Simulation summary

Formula  Space group  System  Theory  Remark  Result  measured
In2NP  P3m1  at 1 GPa  WC  -  calculated E$_{g}$ 0.00 eV  -
NbAl$_{2}$LiO$_{6}$  R3  -  HSE06+BSE  -  exciton binding energy (lowest direct state) 1.134 eV; lowest optically allowed excitonic transition energy 4.183 eV; BSE refractive index at 589 nm 2.109  -
AlIn$_{2}$BSb$_{4}$  Amm2  -  PET-OMAD-S (machine-learned potential)  -  enthalpy of formation 0.17 eV/atom  -
Fe$_{2}$TlNaTe$_{4}$  C2  -  GGA-PBEsol  -  calculated density 6.234 g/cc; mean nearest-neighbour distance 2.680 Å; lattice parameter a 7.434 Å; unit cell dimension b 11.95 Å; unit-cell edge length c 5.620 Å; lattice angle β of the conventional cell 115.0 °  -
Sc6InN7  R-3  -  evGW0@r2SCAN  -  calculated min. direct gap 2.603 eV  -
CdB2PbO6  R-3  +2.4% biaxial strain in the (10-10) plane  M06-SX  -  calculated min. direct gap 3.680 eV  -
CuAlGaS3Br  Cm  -  SCAN+rVV10  -  calculated E$_{g}$ 1.44 eV  -
Hg$_{5}$Se$_{2}$Te$_{3}$  R3m  -  PBEsol+U  -  calculated E$_{g}$ 0.00 eV  -
ScAg$_{3}$Cl$_{6}$  R$\bar{3}$  -  GGA-PBEsol  -  enthalpy of formation -1.12 eV/atom  -
Ni$_{3}$ZnSr$_{2}$Si$_{4}$N$_{2}$  C222  -  rVV10  doubtful: it includes the strain energy of another functional's geometry  mixing enthalpy with respect to I4/mmm SrNi$_{2}$Si$_{2}$N and I4/mmm SrZn$_{2}$Si$_{2}$N 0.576 meV/atom  -
Zn$_{2}$BeSTe$_{2}$  Imm2  -  GGA-PBEsol  doubtful  ε$_{s}$ 10.9  -
MnNbAl  P63/mmc  -  SevenNet-l3i5 (machine-learned potential)  without LO-TO splitting  highest optical phonon frequency at Γ 380 cm-1  -
MgLiCuSnS4  I-4  -  HSE  -  enthalpy of formation -0.95 eV/atom  -
Bi$_{2}$Ni  C2/m  -  r²SCAN  -  D(E) averaged from about 0.2 eV below to about 0.2 eV above E$_{F}$ 0.456 states/eV per atom  -
rock-salt gallium(III) nitride  Fm$\bar{3}$m  +2% strain applied along the [001] axis  sX-LDA  -  calculated min. direct gap 3.360 eV  unstrained GaN (P63mc): band gap = 3.44 eV (direct)
BaCaF4  Cmc21  -  GGA-PBEsol  -  shear modulus (VRH average) 19.00 GPa; isotropic Young's modulus in the Voigt–Reuss–Hill (VRH) scheme 50.20 GPa; Voigt-Reuss-Hill Poisson ratio ν$_{VRH}$ 0.321; speed of sound (longitudinal, polycrystalline) 4.226 km s⁻¹; polycrystalline shear wave velocity 2.169 km s⁻¹  -
InK$_{2}$CsCl$_{6}$  R3  biaxially strained by +2% in the (0001) plane  r²SCAN  -  lattice parameter a 7.872 Å; unit-cell edge length c 19.59 Å; calculated density 2.551 g/cc; mean nearest-neighbour distance 2.747 Å; shortest bond length from K to its first coordination sphere 3.094 Å; longest K–neighbour distance in the first coordination sphere 3.364 Å  -
ZnMn$_{2}$Y  R3m  -  vdW-DF2  -  D(E) averaged from about 0.2 eV below to about 0.2 eV above E$_{F}$ 0.771 states/eV per atom; average Fermi velocity 2.569 10⁵ m/s; largest local magnetic moment (spin contribution) 0.000 Bohr magnetons  -
AlAuZr  P$\bar{6}$m2  -  GGA-PBEsol  -  mean atomic volume 18.1 Å³ per atom  -
Zr$_{3}$Te$_{2}$Se  R32  -  r2SCAN+rVV10  -  mean atomic volume 22.7 Å³ per atom  -
wurtzite aluminum nitride  -  -  DD-RSH-CAM  -  calculated E$_{g}$ 6.52 eV  band gap = 6.28 eV (wurtzite, 300 K)
Al$_{3}$NiRh$_{2}$Ti$_{2}$Hf  Amm2  -  r2SCAN-L  -  mean atomic volume 15.3 Å³ per atom  -
SrCuO2  Cmmm  -  MACE-MPA-0 (machine-learned potential)  -  mean atomic volume 13.6 Å³ per atom  -
Mg4ZnSn  P4/mmm  -  HSE  -  mean atomic volume 24.4 Å³ per atom  -